adsorbate-free Cu(100) surface, ordered monolayer of the phosphonic acid C18H39O3P (R-PO(OH)2 → RPO3H* + ½ H2, R = octadecyl), surface density 4.51 molecules per nm², 2 in each cell
functional: rev-vdW-DF2
remark: this kind of calculation missed its lab check
SAM thickness (uncoated surface's top atom to molecules' top atom, H atoms excluded): 21.1 Å

bare Mo(110), ordered monolayer of the thiol C11H24S (R-SH → RS* + ½ H2, R = undecyl), 4.77 molecules per nm², 1 per cell
functional: rev-vdW-DF2
remark: this kind of calculation missed its lab check
SAM thickness (uncoated surface's top atom to molecules' top atom, H atoms excluded): 14.2 Å

adsorbate-free Co(0001) surface, ordered monolayer of the amine C4H11N (R-NH2 → RNH2*, R = butyl), surface density 4.76 molecules per nm², 1 in each cell
functional: rev-vdW-DF2
remark: this kind of calculation missed its lab check
SAM thickness (uncoated surface's top atom to molecules' top atom, H atoms excluded): 6.9 Å

bare monoclinic ZrO2(-111), ordered monolayer of the thiol C8H18S (R-SH → RS* + H*, R = octyl, H* on a surface anion), 2.25 molecules per nm², 1 per cell
functional: rev-vdW-DF2
remark: this kind of calculation missed its lab check
SAM thickness (uncoated surface's top atom to molecules' top atom, H atoms excluded): 4.8 Å

bare (111)-oriented Cu2O surface, ordered monolayer of the alcohol C4H10O (R-OH → RO* + H*, R = butyl, H* on a surface anion), surface density 4.84 molecules per nm², 3 in each cell
functional: rev-vdW-DF2
remark: this kind of calculation missed its lab check; a non-stoichiometric surface may be more stable; not every molecule is bonded to the surface; protons moved, so the layer isn't quite the equation's product; includes a rearrangement of the surface
SAM thickness (uncoated surface's top atom to molecules' top atom, H atoms excluded): 5.6 Å

alpha-phase Al2O3 with a clean exposed (0001) plane, ordered monolayer of the carboxylic acid C12H22O2 (R-COOH → RCOO* + H*, R = undec-10-enyl, H* on a surface anion), surface density 3.41 molecules per nm², 2 in each cell
functional: rev-vdW-DF2
remark: this kind of calculation missed its lab check
SAM thickness (uncoated surface's top atom to molecules' top atom, H atoms excluded): 11.3 Å

bare monoclinic HfO2(001), ordered monolayer of the amine C8H19N (R-NH2 → RNH2*, R = octyl), 2.53 molecules per nm², 2 per cell
functional: rev-vdW-DF2
remark: this kind of calculation missed its lab check; includes a rearrangement of the surface
SAM thickness (uncoated surface's top atom to molecules' top atom, H atoms excluded): 5.8 Å

adsorbate-free W(110) surface, ordered monolayer of the alcohol C12H26O (R-OH → RO* + ½ H2, R = dodecyl), surface density 4.72 molecules per nm², 1 in each cell
functional: rev-vdW-DF2
remark: this kind of calculation missed its lab check
SAM thickness (uncoated surface's top atom to molecules' top atom, H atoms excluded): 14.3 Å